DFT results

| crystal | space group | theory | wavenumber of the lowest-lying optical phonon at the Brillouin zone centre (negative if imaginary) [cm^-1] |
|---|---|---|---|
| ScInWO₆ | P-31c | HSE06 | 88.87 |